Sr₂Pt₃AgSn₄ [P-4m2], neutral Ag_{Pt} (4-fold site), supercell of 30 atoms; r2SCAN meta-GGA; mean density of states in a window of roughly ±0.4 eV centred on EF: 0.409 states/eV per atom
MgCd₃Te₄ [Pm-3m]; r2SCAN meta-GGA; mean density of states in a window of roughly ±0.4 eV centred on EF: 0.388 states/eV per atom; enthalpy of mixing ΔH_mix from the Fm-3m end members CdTe and MgTe: 8.075 meV/atom
Nb2Sn [I4/mmm]; HSE06 hybrid DFT; mean density of states in a window of roughly ±0.4 eV centred on EF: 0.361 states/eV per atom
AuCu3-type UPb₃ [Pm-3m], Cd_{Pb}, 1 out of 24; r2SCAN meta-GGA (remark: not the ground state; doubtful: the cells may be in different spin or electronic states, so their differences needn't come from the stated change); mean density of states in a window of roughly ±0.4 eV centred on EF: 0.846 states/eV per atom; spin polarisation of the electronic states near the Fermi level: 38.14 %; total magnetic moment per cell: 22.4 μB; maximum spin magnetic moment on a single atom: 2.647 μB
Ru3Ir [P63/mmc], Fe substituting for Ru, 1 in 18; DFT (PBEsol); mean density of states in a window of roughly ±0.4 eV centred on EF: 0.855 states/eV per atom; spin polarisation of the electronic states near the Fermi level: 1.61 %; total magnetic moment per cell: 1.302 μB; maximum spin magnetic moment on a single atom: 1.603 μB
BaMg₆Zn₄ [P-6m2], Sn_{Zn} (8-fold site), 1 out of 12; r2SCAN meta-GGA; mean density of states in a window of roughly ±0.4 eV centred on EF: 0.357 states/eV per atom
Fe₅Al₃ [Im-3m]; DFT (PBEsol); mean density of states in a window of roughly ±0.4 eV centred on EF: 1.024 states/eV per atom; spin polarisation of the electronic states near the Fermi level: -28.31 %; maximum spin magnetic moment on a single atom: 2.151 μB
SnSi6C [P3m1], neutral Si vacancy (site 2 of 6), 32-atom cell; DFT (PBEsol); mean density of states in a window of roughly ±0.4 eV centred on EF: 0.216 states/eV per atom
HfTiN₂ [R3m], neutral Hf_{Ti}, supercell of 28 atoms; r2SCAN meta-GGA; mean density of states in a window of roughly ±0.4 eV centred on EF: 0.351 states/eV per atom
NbW [P4/nmm]; DFT-LDA; mean density of states in a window of roughly ±0.4 eV centred on EF: 0.673 states/eV per atom
Cu₃SbSe₄ [Pmn2₁], P_{Se} (site 1 of 3), 1 out of 16; DFT (PBEsol); mean density of states in a window of roughly ±0.4 eV centred on EF: 0.412 states/eV per atom
Ta₂Mo₂Se₇Te [Pm], neutral Se_{Mo} (next to 5 Se and 1 Te), supercell of 24 atoms; r2SCAN+rVV10; mean density of states in a window of roughly ±0.4 eV centred on EF: 0.404 states/eV per atom